Computed values

Compound & Case & Functional & Remark & E$_{vac}$ − E$_{VBM}$(bulk) averaged over both surfaces [eV] \\
\hline
a free-standing (010) film of 6 cation layers cut from antipolar orthorhombic (Pbca) HfO2 & indexed on a 10.0 × 5.2 × 5.0 Å cell, with 5 H2O taken up on each face per 50 Å² cell & one-shot HSE06 on r2SCAN+rVV10 orbitals and geometries & this method missed its lab check; some molecules are loosely bound and turn easily; sensitive to the arrangement of H; the k-mesh can miss a band edge & 6.71 \\